[r²SCAN+rVV10] Ti on W's site beside an adatom of H in free-standing monolayer 2H-WSe2 (remark: the same atoms are lower as another defect; a lower bound, as the guest's own compounds aren't counted; not checked against measurements): neutral formation energy E_form (W-rich, hcp Ti reference for Ti, gas-phase H2 reference for H) = -0.34 eV, neutral formation energy E_form (Se-rich, hcp Ti reference for Ti, gas-phase H2 reference for H) = -1.96 eV
[rev-vdW-DF2] Ir_W defect in a free-standing 2H-WS2 monolayer (remark: a lower bound, as the guest's own compounds aren't counted; not checked against measurements): formation energy at q = 0 under tungsten-rich conditions with face-centered cubic iridium as the Ir source = 4.15 eV, formation energy at q = 0 under sulfur-rich conditions with face-centered cubic iridium as the Ir source = 1.66 eV
[r²SCAN+rVV10] an adatom of Mo on free-standing monolayer 2H-MoS2 (remark: the same atoms are lower as another defect; not checked against measurements): neutral defect formation energy referenced to bcc Mo = 4.80 eV, formation energy of the neutral defect under Mo-rich conditions = 4.80 eV, formation energy of the neutral defect under S-rich conditions = 7.57 eV